First-principles data

| Compound | Symmetry | Case | Method | Remark | Result |
|---|---|---|---|---|---|
| a-HfO$_2$/a-Al$_2$O$_3$ stack | - | Hf atom (bonded to 6 O at 2.02 to 2.54 Å; 2.1 Å from the defect's centre; 4.7 Å into the amorphous HfO2 from the interface) at an O vacancy (charge +1; spin moment 1 μB; 3.1 Å into the amorphous HfO2 from the interface) in a stack | PBEsol ΔSCF on HSE06 geometries | atoms' shifts narrowly missed their lab check; one small model of the interface; the mean of any spin-split line; includes a move of the unpaired electrons, which photoemission may not show; the frozen core made Hf's shifts 21% too large in test molecules | core-level Hf 4f binding-energy shift (relative to the same atom without the defect) 0.31 eV |
| monoclinic HfO$_2$ | P2$_1$/c, No. 14 | Sr on the Hf site, charge -2, atom: Hf with 7 O at 2.00 to 2.29 Å, 3.3 Å from the defect | r2SCAN ΔSCF | such values missed their lab check, which had only other elements; the frozen core may make Hf's shifts 10 to 20% too large | core-level Hf 4f binding-energy shift (relative to the perfect crystal) -0.62 eV; initial-state part of the Hf 4f shift (relative to the perfect crystal) -0.60 eV; final-state (screening) part of the Hf 4f shift (relative to the perfect crystal) -0.02 eV |
| HfSiO$_4$ | I4$_1$/amd, No. 141 | vacant Hf site, charge -4, atom: Hf with 8 O at 1.96 to 2.43 Å, 3.5 Å from the defect | PBEsol ΔSCF on r2SCAN geometries | such values missed their lab check, which had only other elements; the frozen core may make Hf's shifts 10 to 20% too large | core-level Hf 4f binding-energy shift (relative to the perfect crystal) -1.45 eV |
| a-HfO$_2$/a-In$_2$O$_3$ stack | - | Hf atom (bonded to 6 O at 2.04 to 2.33 Å; 1.9 Å from the defect's centre; 0.4 Å into the amorphous HfO2 from the interface) at an O vacancy with added 2 H (charge +4; 0.3 Å into the amorphous In2O3 from the interface) in a stack | PBEsol ΔSCF on HSE06 geometries | atoms' shifts narrowly missed their lab check; one small model of the interface; includes a wider rearrangement of the stack; atoms move off their sites; the passivant doesn't stay bonded at the defect; the frozen core made Hf's shifts 21% too large in test molecules | core-level Hf 4f binding-energy shift (relative to the same atom without the defect) 0.43 eV; initial-state part of the Hf 4f shift (relative to the same atom without the defect) 0.41 eV; final-state (screening) part of the Hf 4f shift (relative to the same atom without the defect) 0.02 eV |
| Al-doped HfO$_2$/SiO$_2$ dielectric stack on the (001) surface of silicon | - | Hf atom (bonded to 6 O at 1.99 to 2.23 Å; 0.4 Å into the amorphous SiO2 from the SiO2/HfO2 interface nearest the channel's lower face) in a stack | r2SCAN ΔSCF on HSE06 geometries | atoms' shifts narrowly missed their lab check; one small model of the interface; a final state kept from drawing electrons into an empty level; the frozen core made Hf's shifts 21% too large in test molecules; includes this model's interface dipole | core-level Hf 4f binding-energy shift (relative to the mean line inside the amorphous HfO2) 0.13 eV |
| HfO2 on Ga-terminated GaAs(001) | - | Hf atom (bonded to 6 O at 1.98 to 2.16 Å; 1.9 Å into the amorphous HfO2 from the interface) in a stack | r2SCAN ΔSCF on HSE06 geometries | atoms' shifts narrowly missed their lab check; one small model of the interface; the frozen core made Hf's shifts 21% too large in test molecules | core-level Hf 4f binding-energy shift (relative to the mean line inside the amorphous HfO2) -0.36 eV |
| amorphous HfO$_2$/monolayer WSe$_2$ stack | - | Hf atom (bonded to 5 O at 1.96 to 2.18 Å; 1.6 Å into the amorphous HfO2 from the interface) in a stack | HSE06 ΔSCF on HSE06+D3(BJ) geometries | atoms' shifts narrowly missed their lab check; one small model of the interface; the frozen core made Hf's shifts 21% too large in test molecules | core-level Hf 4f binding-energy shift (relative to the mean line inside the amorphous HfO2) 0.10 eV |
| (0001) GaN capped with HfO$_2$ | - | Hf atom (bonded to 4 O at 1.96 to 2.18 Å and 2 N at 2.29 to 2.53 Å; 1.0 Å into the amorphous HfO2 from the interface at the N face (000-1) of GaN) in a stack | r2SCAN ΔSCF on HSE06 geometries | atoms' shifts narrowly missed their lab check; one small model of the interface; the frozen core made Hf's shifts 21% too large in test molecules | core-level Hf 4f binding-energy shift (relative to the mean line inside the amorphous HfO2) 0.11 eV |